Calculations on N migration by the interstitial mechanism in Ni3Al (space group Pm-3m) (under 1 bar each of NH3 and H2, as if the solution stayed dilute and no compound formed) with PBEsol + harmonic transition-state theory on rescaled r²SCAN geometries and vibrations (remark: not checked against measurements; run without spin, though r2SCAN would give the crystal moments; beyond the dilute limit, so only a formal value) yield a log10 permeability in atoms/(m·s) at 400 °C of 3.6 and a log10 permeability in atoms/(m·s) at 800 °C of 11.5.
Calculations on 4H-SiC (P63mc) with Mg on 2.78% of the C sites (1.3×10²¹ cm⁻³) (periodic array of neutral dopants, site beside 4 Si (quasi-cubic), at the undoped r2SCAN lattice, site symmetry 1) with r2SCAN (remark: not checked against measurements; another form is close in energy, and other methods may prefer it) yield a ⟨dNN⟩ around Mg of 2.367 Å, a shortest Mg nearest-neighbor distance of 2.123 Å, a length of the longest bond between magnesium and its nearest neighbours of 2.801 Å, a Mg off-centering distance of 1.14 Å, a mean bond distance between the atom to be replaced and its first neighbours in the perfect host crystal of 1.887 Å and a mean Δa/a0 (free cell) of 0.569 %.
With LAK on r²SCAN geometries, we obtain for an In atom (bonded to 6 O; 3.83 Å from the defect) at an O vacancy (charge 0; the missing O was bonded to 4 In; nearest metals In at 2.0 Å, In at 2.1 Å, In at 2.3 Å, In at 2.8 Å and In at 3.4 Å) in In2O3 in the amorphous state (remark: such values missed their lab check, which had only other elements; a learned potential made the glass; the structure isn't a minimum in HSE06; it may ionize in a larger cell) a ¹¹⁵In quadrupolar coupling constant C_Q of 179 MHz.
With HSE06, we obtain for a Co interstitial defect (Co(i)) in ordered In0.25Al0.75P (space group P-43m) (chemically ordered alloy) (remark: a lower state may be missing; this method missed its lab check on levels) a 300 K emission peak width (FWHM) for capture of a CBM electron by the +2 charge state of 0.26 eV.
With r2SCAN, we obtain for intergranular diffusion of Mn along the Σ5 (210)[001] symmetrical tilt boundary in fcc Ir (remark: this method missed its lab check) a Mn–V pair migration energy along [001] (Ir sites) of 1.61 eV, a Mn–V pair migration energy along [1-20] (Ir sites) of 1.78 eV, an Em^[001] (Mn interstitial/interstitialcy) of 1.31 eV and an Em^[1-20] (Mn interstitial/interstitialcy) of 1.81 eV.
Calculations on Cl at a subsurface interstitial site of Sc-terminated ScSi(010) (c < a < b axes, Cl loading 1.7 atoms/nm², preferred subsurface site, 2.15–4.3 Å deep) with rev-vdW-DF2 (remark: metastable, as a structure with a displaced host atom lies over 1 eV lower) yield a maximum host-atom displacement of 0.30 Å and a host-lattice strain energy of 1.31 eV.
With PW6B95-D3(BJ)//ωB97X-D3(BJ), we obtain for the product complex of the gas-phase ligand exchange TiHCpCl2 + SiH4 → TiH2CpCl + SiH3Cl (2S+1 = 1) (remark: not checked against measurements) a H_rel (298 K, separated reactants as zero) of 43.8 kJ/mol.
With r²SCAN+rVV10 on r²SCAN geometries, we obtain for lanthanum interstitial in amorphous Y2Si2O7 (energetically preferred site of each cell, arithmetic mean over cells) (remark: not checked against measurements; a learned potential made the glass) a transition level ε(3+/1+) measured from the VBM of 3.27 eV.
Calculations on interstitial H in the SiO2/Si(111) interface region (2.0 Å deep into amorphous SiO2 (interface 1), Q = +1 bonded to 1 O, Q = -1 bonded to 1 Si, Fermi level at the Si valence band maximum, with respect to H2 molecules) with HISS (remark: one site in one model; its rebonding leaves an atom further out short of a bond; the defect moves or rebonds away from this site; not checked against measurements) yield an E_f (q = 0) of 1.20 eV.
Calculations on Al-site Ti at the commensurate RuAl(110)/3C-SiC(111) heterointerface, Si-terminated on the SiC side (1.64 nm² of interface per solute atom, surface cell ratio 13:20, relative rotation 16.1°, residual SiC strain 0.8% / -1.3%) with RPBE (remark: not checked against measurements; an idealized interface, with no sites tried inside the SiC) yield an E_seg,min (from a substitutional site in bulk RuAl, negative if bound) of -0.06 eV.
Calculations on Sc at the Σ9 symmetric tilt GB in bcc Mo with boundary plane (221) and tilt axis [1-10] (on Mo sites, solute coverage 3.36 atoms/nm²) with LAK + Landauer transport (remark: the same calculation in r2SCAN missed its lab check on pure metals' clean boundaries; may not be converged) yield an additional specific resistance due to the solute of 0.176 fΩ m², a RA product of 1.12 fΩ m², a mean electron reflectance of 56.3 % and a ballistic Landauer conductance per unit area of 0.5026 ×10¹⁵ S/m².
Calculations on the reaction Al(CH3)3* → Al(CH3)2* + CH3* on Al-terminated Al3Ti(110) whose surface already holds 3.6 CH3CH(CH3)O per nm² (periodic surface cell of 1.4 square nanometres) with rev-vdW-DF2 (remark: this method puts whole depositions too far uphill; an adsorbed state may be short-lived; the layer rearranges into a higher form than its reference, and a lower one may exist) yield a ΔE_rxn (species adsorbed separately) of -0.46 eV.
Calculations on Hf on Al's site next to interstitial H in wurtzite AlN (space group P63mc) (charge -1, C1 symmetry, local vibrational mode: the 3rd highest of 3) with PBEsol at r²SCAN's lattice yield a wave number within the harmonic approximation of 1234 1/cm.
With r²SCAN ΔSCF on r²SCAN+rVV10 geometries, we obtain for a surface Ru atom (bonded to 9 Ru, and to Cl of the adsorbate; level with the adsorbate-free surface's top heavy atom; one of 2 alike) beside intact adsorbed SiMeCl3 on clean Ru(0001) surface (adsorbate coverage of 0.99 per nm²) (remark: its lab check passed, but had no case like this; at best metastable, as a reacted form is lower) a Ru 3d5/2 core-level binding energy (CLBE, Fermi-level reference, aligned to one measured peak) of 279.69 eV, a Ru 3d5/2 binding energy shift relative to the substrate peak of -0.31 eV, an initial-state term of ΔEB(Ru 3d5/2) relative to the substrate line of -0.25 eV and a final-state term of ΔEB(Ru 3d5/2) relative to the substrate peak of -0.06 eV.
Calculations on an Ag interstitial defect (Ag(i)) in ordered Hf0.5Zr0.5O2 (space group P21) (chemically ordered alloy) with HSE06 (remark: the guest may have taken a host atom's site) yield a distance between Ag and its nearest neighbor O in the -1 charge state of 2.31 Å.
Calculations on a Si dangling bond (backed by two Si and one O) with added F near the interface of SiO2 on Si0.75Ge0.25(001) strained to Si (0.8 Å into the Si0.75Ge0.25 from interface 2) with HISS (remark: one site in one model; the site was built around H, so may be tight; a lower structure may be missing; not checked against measurements) yield a binding energy of F relative to a free F atom (positive if bound), charge state 0 before and after binding of 5.74 eV, an energy released on binding a free F atom when EF lies at the top of the Si0.75Ge0.25 valence band of 5.31 eV, a F binding energy Eb (free-atom reference, positive if bound, EF at Si0.75Ge0.25 midgap) of 5.74 eV and a F binding energy Eb (free-atom reference, positive if bound, EF at the Si0.75Ge0.25 CBM) of 5.74 eV.
Calculations on Ta-doped InGaZnO4 (R3m, 11.1% of Ga sites substituted, 1.4×10²¹ cm⁻³) (non-SOC calculation, crystal with distinct Ga and Zn layers, ordered array of charge-neutral dopants, local symmetry Cs, undoped lattice constants from r2SCAN) with TASK on r²SCAN geometries (remark: not checked against measurements; another form is close in energy, and other methods may prefer it) yield a penetration of the Fermi level into the conduction band of the impurity-free host with as many electrons in a uniform positive background of 1.814 eV.
With r²SCAN-D4//ωB97X-D3(BJ), we obtain for the protonolysis reaction SiH3N(CH3)2(g) + (CH3)2NNH2(g) → SiH3NHN(CH3)2(g) + HN(CH3)2(g) a molar reaction enthalpy ΔrH at T = 298 K of -1.7 kJ/mol.
Calculations on an individual Cu atom on the (100) surface of Ag with transition-state theory on RPBE with r²SCAN+rVV10's prefactor (remark: the same calculation in r2SCAN+rVV10 missed its lab check on barriers; the prefactor is assumed, and may be tenfold off) yield an adatom-surface atom exchange rate per path at 25 °C of 1.7e+06 s⁻¹, an adatom-surface atom exchange rate per path at 100 °C of 3.2e+07 s⁻¹, an adatom-surface atom exchange rate per path at 250 °C of 9.2e+08 s⁻¹ and an adatom-surface atom exchange rate per path at 400 °C of 5.9e+09 s⁻¹.
With r²SCAN ΔSCF, we obtain for a Ga atom (with a share of the trapped electrons; neighbours O at 1.89, 1.91 and 2.04 Å; nearest metal In at 2.59 Å; 2.1 Å from the defect) at an O vacancy (charge 0; the missing O was bonded to 3 In and 1 Ga; nearest metals In at 1.7 Å, Ga at 2.1 Å, In at 2.3 Å, In at 2.4 Å and Ga at 3.0 Å) in a-InGaO (In:Ga = 1:2) (remark: not checked against measurements; a learned potential made the glass) an EB(Ga 2p) − ⟨EB(Ga 2p, defect-free film)⟩ of -0.20 eV.
Calculations on an Al vacancy near the interface of Si3N4 on polar Al0.25Ga0.75N surfaces (1.4 Å deep in Al0.25Ga0.75N from interface 2, the N-polar (000-1) face of Al0.25Ga0.75N in contact with Si3N4, 4-fold N coordinated) with r2SCAN (remark: one site in one model; shallow levels aren't counted; includes a wider rearrangement of the stack) yield a preferred charge state in the p-type limit (Fermi level at the Al0.25Ga0.75N VBM) of 3 e and a lowest-energy charge state with the Fermi level at the Al0.25Ga0.75N CBM of -3 e.
With HSE06 on r²SCAN geometries, we obtain for a Zn atom (bonded to 4 O; 3.91 Å from the defect) at interstitial H (charge +1; as a hydroxyl; nearest metals Ga at 2.6 Å, In at 2.7 Å, In at 2.8 Å, In at 2.9 Å and Zn at 3.3 Å) in amorphous In-Ga-Zn-O (In:Ga:Zn = 5:1:6) (remark: such values missed their lab check; a learned potential made the glass) an electric quadrupole interaction constant C_Q(⁶⁷Zn) of 19.5 MHz.
Calculations on strontium- and hafnium-codoped wurtzite AlN, with 12.5% and 12.5% of cation sites occupied, respectively (stress-free, one Al36Sr6Hf6N48 SQS, homogeneous ferroelectric reversal along the path through the layered-hexagonal nonpolar reference) with r²SCAN+rVV10 yield a transition-state volume per cation of 22.89 Å³, a c/a at the transition state of 1.269 and a calculated band gap (at the transition state) of 1.98 eV.
Calculations on CO adsorbed on Pt(111), with a quarter layer of O in fcc hollows (2×2) (coverage 0.94 per nm², reacted: CO2 (with O from the surface, unbound)) with RPBE (remark: not checked against measurements; the product may have another structure in this method; other products may be lower) yield an E_ads for reactive adsorption from the gas phase (negative if exothermic) of -2.25 eV.